According to DFT (r2SCAN), trigonal InGa5AsP5 [No. 156] has a directional harmonic mean hole mass ⟨1/mh*⟩⁻¹ of 0.280 m_0.
At the DFT-PBEsol level, Li2AgTaSe2S2 [Fmm2] (remark: doubtful) shows a directional harmonic mean hole mass ⟨1/mh*⟩⁻¹ of 1.069 m_0.
According to DFT (r2SCAN), tetragonal ordered CsMg0.5Cd0.5P [No. 115] (remark: doubtful) has a directional harmonic mean hole mass ⟨1/mh*⟩⁻¹ of 0.661 m_0.
According to rev-vdW-DF2, monoclinic InGa2S3 [No. 12] has a directional harmonic mean hole mass ⟨1/mh*⟩⁻¹ of 1.252 m_0.
According to DFT-PBEsol, PbZrO3 [Amm2] (+3% shear strain between [100] and [010]) has a directional harmonic mean hole mass ⟨1/mh*⟩⁻¹ of 0.573 m_0, a strain energy of 2.746 meV atom⁻¹ and a tangential stress of 2.028 GPa.
According to DFT-PBEsol, Rb2AsGeH [P21/m] (remark: doubtful: the gap is so narrow that the bands may be inverted) has a directional harmonic mean hole mass ⟨1/mh*⟩⁻¹ of 0.265 m_0.
At the GLLB-SC level, rhombohedral ScGe3O6H3 [No. 160] (under an applied pressure of 1.5 GPa) shows a directional harmonic mean hole mass ⟨1/mh*⟩⁻¹ of 4.061 m_0.
According to DFT (r2SCAN), rhombohedral Hg2Mg5S4Se3 [No. 160] has a directional harmonic mean hole mass ⟨1/mh*⟩⁻¹ of 0.350 m_0.
At the DFT (r2SCAN) level, trirutile-type magnesium ditantalate shows a directional harmonic mean hole mass ⟨1/mh*⟩⁻¹ of 1.966 m_0.
At the DFT-PBEsol level, Na5AuAs2 [R-3m] shows a directional harmonic mean hole mass ⟨1/mh*⟩⁻¹ of 0.416 m_0, a Hill shear modulus of 10.73 GPa, a VRH Young's modulus of 28.64 GPa, a second-order elastic constant C11 of 49.70 GPa and a second-order elastic constant C12 of 26.69 GPa.
At the r2SCAN+D3(BJ) level, rhombohedral C4Cl3CoO4Ge [No. 146] (under an applied pressure of 1 GPa) (remark: doubtful) shows a directional harmonic mean hole mass ⟨1/mh*⟩⁻¹ of 7.931 m_0.
At the OFR2 level, triclinic C18H14O2S2 [No. 2] (under an applied pressure of 2 GPa) shows a directional harmonic mean hole mass ⟨1/mh*⟩⁻¹ of 1.391 m_0.
According to DFT (r2SCAN), monoclinic LaY4AlO9 [No. 8] (remark: doubtful) has a directional harmonic mean hole mass ⟨1/mh*⟩⁻¹ of 1.951 m_0.
At the DFT (r2SCAN) level, monoclinic SbGa3Se4Te2 [No. 8] (remark: doubtful) shows a directional harmonic mean hole mass ⟨1/mh*⟩⁻¹ of 0.798 m_0.
According to DFT (r2SCAN), cubic ScGaBr6 [No. 225] (remark: doubtful) has a directional harmonic mean hole mass ⟨1/mh*⟩⁻¹ of 1.066 m_0.
At the optB88-vdW level, beta-stannous sulfide [No. 63] shows a directional harmonic mean hole mass ⟨1/mh*⟩⁻¹ of 0.143 m_0. Experimentally, SnS (orthorhombic, Pnma) has a hole mass of 0.95 m_e (density-of-states).